With HSE06, we obtain for As1 Ca1 O6 Sb1 (P312, no. 149) a calculated smallest direct gap of 5.33 eV.

Calculations on SiC: 4H-SiC with 2 C and 1 O added, and 1 Si removed, in charge state −1, structure 91a68a with r2SCAN yield an energy relative to the starting structure of -15.80 eV.